Simulation summary

crystal  case  theory  remark  result
Pca2_1 ZrO₂ (001) slab in vacuum (6 cation layers)  polar c axis, 2 HCl adsorbed on each surface per 27 Å² cell, surfaces labeled by the as-cut polarization  r²SCAN+rVV10  not checked against measurements; the film left that phase as it relaxed, and what it became depends on the search  mean bond length of Cl bound to 1 cation (at the polarization's negative face) 2.41 Å; mean Bader charge of Cl bound to 1 cation (at the polarization's negative face) -0.63 e; average metal–oxygen bond distance for O bonded to 4 cations at the negatively poled surface 2.18 Å; average partial charge (Bader) of O with cation coordination number 4 at the negative polar surface -1.34 e; mean bond distance to the cations for 2-coordinate OH on the negatively polarised face 2.19 Å; average Bader charge of OH coordinated to 2 cations on the negatively polarized surface -0.68 e
Pca2_1 Hf₀.₅Zr₀.₅O₂ (111) slab in vacuum (5 cation layers)  polar axis: c, ordering: alternate Hf/Zr planes, surface substitution: O → 2 Cl, count on each face: 1 per 45 Å² cell  r²SCAN+rVV10  not checked against measurements; it may have no barrier to the lower form; only metastable  mean bond length of Cl bound to 1 cation (at the polarization's negative face) 2.38 Å; mean Bader charge of Cl bound to 1 cation (at the polarization's negative face) -0.63 e; average metal–chlorine bond distance for Cl bonded to 3 cations at the negatively poled surface 2.80 Å; average partial charge (Bader) of Cl with cation coordination number 3 at the negative polar surface -0.69 e; average metal–oxygen bond distance for O bonded to 3 cations at the negatively poled surface 2.15 Å; average partial charge (Bader) of O with cation coordination number 3 at the negative polar surface -1.32 e
freestanding (011)-oriented monoclinic HfO₂ (P21/c) thin film with a thickness of 8 cation layers  HCl coverage of 3 per 37 Å² on each side  r²SCAN+rVV10  not checked against measurements  average bond length of surface Cl bonded to 1 cation 2.40 Å; mean QTAIM charge of surface chlorine bonded to 1 cation -0.64 e; mean net charge (Bader) on surface ClH with no bonded cation neighbours -0.02 e; mean surface M–(μ_3-O) bond distance 2.08 Å; average Bader charge on surface O atoms bonded to 3 cations -1.30 e; avg. M–OH bond length (surface OH, bound to 2 cations) 2.09 Å